First-principles data

FeRuP4 (space group #10)
functional: r2SCAN
V/N: 13.6 Å3/atom